Calculated properties

Task: estimate the LDA result for Ga2Al2Sb3P7 [Imm2] (remark: doubtful: it includes the strain energy of another functional's geometry).
Answer: ΔEf -0.02 eV atom⁻¹

Q: What does HSEsol give for AlHfIrRu [F-43m] (uniaxial [111] strain of +1%)?
A: The computed Eg (direct) is 0.632 eV, the E_strained − E_unstrained is 1.617 meV/atom and the uniaxial stress σ (positive in tension) is 3.590 GPa.

Q: What does r2SCAN give for Zn3Se2Te [Pmm2]?
A: The hole effective mass mh* harmonically averaged over directions is 0.281 m₀.

Q: What does r2SCAN give for Na3TiF7 [R3m] (remark: doubtful)?
A: The hole effective mass mh* harmonically averaged over directions is 3.720 m₀.

Task: estimate the MS1 result for AlCuGaTi [Pmmm].
Answer: density of states N(E) averaged over approximately EF ± 0.2 eV 0.432 states/eV per atom and mean Fermi velocity ⟨vF⟩ 4.839 10⁵ m/s

Task: estimate the PET-OMat-S (machine-learned potential) result for AsAuBa [P-6m2].
Answer: K0 53 GPa

Task: estimate the PET-MAD-S 1.6+D3(BJ) (machine-learned potential) result for Ga4AlAs5 [R3m].
Answer: G_Hill 40.89 GPa, Young's modulus E in the Hill approximation 101.9 GPa, VRH Poisson's ratio 0.246, theoretical Vickers hardness (Hv, empirical model) 6.174 GPa, polycrystalline longitudinal sound velocity 4.913 km/s and aggregate shear-wave velocity VS 2.851 km/s

Q: What does MS0 give for B6Cr3Mo2W [C2]?
A: The computed E_gap is 0.00 eV.